Computed values

- In2AlN3 (Cmc2_1, orthorhombic), interstitial carbon: r2SCAN (remark: may include the filling of a band) binding energy of one added C atom -4.70 eV
- PdIn2(110) surface (Fm-3m, cubic): r2SCAN+rVV10 surface energy 1.10 J/m2